1. zinc-blende ZnS (space group F-43m), interstitial H, charge -1, C2v symmetry: r2SCAN ⟨d(H–Zn)⟩ (defect H, 2 neighbors, 64-site cell, 1 k-point) 1.780 Å, total spin moment m_spin 0 μ_B